{"compound": "AlFeLa2O6", "space_group": "R-3", "system": "-4.5% [0001] uniaxial strain", "method": "SevenNet-0 (machine-learned potential)", "average volume per atom [A^3/atom]": 11.5}